HSE06 on r²SCAN geometries predicts that an O atom (neighbours Ga at 1.88 Å (which has 4 O), Zn at 1.96 Å (4 O), In at 2.11 Å (5 O), In at 2.19 Å (5 O); 3.05 Å from the defect) at an O vacancy holding one H (charge +1; as H on metal; the missing O was bonded to 1 In, 1 Ga and 1 Zn; nearest metals Zn at 1.9 Å, Ga at 2.0 Å, In at 2.2 Å, Ga at 2.6 Å and Ga at 2.9 Å) in amorphous InGaZnO4 (remark: such values missed their lab check; a learned potential made the glass) has a C_Q (e²qQ/h) of ¹⁷O of -2.15 MHz and an asymmetry parameter of the nuclear quadrupole interaction of 0.25.